Simulation summary

Task: estimate the r2SCAN result for a Zn atom (bonded to 4 O; to 3 O without the defect; 3.53 Å from the defect) at an O vacancy holding one H (charge +1; as H on metal; the missing O was bonded to 2 In, 1 Ga and 1 Zn; nearest metals Ga at 1.8 Å, In at 2.2 Å, In at 2.6 Å, Zn at 3.6 Å and Zn at 3.7 Å) in underdense amorphous InGaZnO₄ of density 5.53 g/cm³ (remark: not checked against measurements; a learned potential made the glass; includes a lasting rearrangement of the glass; without the cell's charged background, about 0.2 eV higher per unit of positive charge; with the core hole its sign may differ).
Answer: initial-state chemical shift of the Zn 1s binding energy from its mean in the defect-free film 0.22 eV and initial-state Zn 1s core-level binding energy shift relative to the same atom in the defect-free structure -0.83 eV